platinum diarsenide [C2/c, monoclinic]
functional: DFT-r2SCAN
⟨d_NN⟩ (Pt site, 4-fold coordination): 2.430 angstrom

CuRhZn2 [P4mm, tetragonal]
functional: PET-OMat-S (machine-learned potential)
frequency of the lowest Γ-point optical mode (negative values denote imaginary frequencies): 125.0 1/cm

cubic boron arsenide [F-43m, cubic], -2% strain applied along the [001] axis
functional: DFT-r2SCAN
calculated density: 5.255 g/cm^3
average nearest-neighbor distance: 2.065 angstrom
minimum distance from B to its nearest neighbors: 2.065 angstrom
longest B bond length in the first coordination shell: 2.065 angstrom
average transverse strain: 0.408 %
measured: unstrained BAs (F-43m): density = 5.22 g/cm³

Hg3Pt2Sr [P6/mmm, hexagonal], [0001]–[11-20] shear strain: +1.12%
functional: DFT-PBEsol
remark: without LO-TO splitting
ω_max(Γ): 174 1/cm

AuBa [P63/mmc, hexagonal], with the lattice vectors of BaIr
functional: DFT-r2SCAN
D(E) averaged from about 0.2 eV below to about 0.2 eV above E_F: 0.753 states/eV per atom
average v_F: 4.148 10⁵ m/s
orientationally averaged unscreened plasma frequency: 3.804 eV
in-plane Drude plasma frequency: 3.031 eV
intraband plasma energy for polarisation parallel to the c axis: 5.002 eV
direction-averaged resistivity scaling figure of merit (ρ_0λ): 17.67 10⁻¹⁶ Ω m²

Ga4Sr3 [Immm, orthorhombic]
functional: DFT-PBEsol
mean atomic volume: 27.9 Å³/atom

C2N4Si [Pn-3m, cubic], pressure: 2 GPa
functional: DFT (LDA)
computed direct gap E_g,dir: 4.272 eV

HfSi2W [P21/m, monoclinic]
functional: PET-OMat-S (machine-learned potential)
mean atomic volume: 15.6 Å³/atom